First-principles data

* amorphous In-Ga-Zn oxide (In:Ga:Zn = 5:1:6), O atom (bonded to 2 In and 1 Zn; 3.28 Å from the defect) at an O vacancy with one H 2.1 Å away (charge -1; as H on metal; the missing O was bonded to 2 In and 2 Zn; the metals nearest to the vacant site are In at 1.4 Å, Zn at 2.2 Å, Zn at 2.6 Å, Zn at 2.7 Å and In at 2.7 Å): HSE06 on r2SCAN geometries (remark: such values missed their lab check; a learned potential made the glass; the structure isn't a minimum in HSE06; it may ionize in a larger cell; metals trap two of the electrons, and in HSE06 such forms are almost never as stable as charge +1) ¹⁷O C_Q 5.70 MHz
* amorphous In-Zn oxide (In:Zn = 5:1), O atom (bonded to 3 In and 1 Zn; 3.58 Å from the defect) at an O vacancy (charge +2; the missing O was bonded to 3 In; nearest metals In at 1.9 Å, In at 2.1 Å, In at 3.0 Å, In at 3.6 Å and In at 3.7 Å): HSE06 on r2SCAN geometries (remark: such values missed their lab check; a learned potential made the glass; includes a lasting rearrangement of the glass) ¹⁷O C_Q -2.90 MHz
* a-InZnO (In:Zn = 1:3), O atom (bonded to 2 In and 2 Zn; 3.84 Å from the defect) at interstitial H (charge -1; as a hydroxyl; nearest metals Zn at 2.2 Å, Zn at 2.4 Å, Zn at 2.5 Å, Zn at 2.5 Å and Zn at 2.6 Å): LAK on r2SCAN geometries (remark: such values missed their lab check; a learned potential made the glass; it may ionize in a larger cell; metals trap two of the electrons, and in HSE06 such forms are almost never as stable as charge +1) ¹⁷O C_Q -1.78 MHz
* a-InZnO (In:Zn = 2:1), O atom (bonded to 4 In; 3.76 Å from the defect) at an O vacancy (charge 0; the missing O was bonded to 3 In; nearest metals In at 1.9 Å, In at 2.0 Å, In at 2.5 Å, Zn at 3.0 Å and Zn at 3.1 Å): DFT (r2SCAN) (remark: such values missed their lab check; a learned potential made the glass) ¹⁷O C_Q 2.74 MHz, asymmetry parameter of the nuclear quadrupole interaction 0.32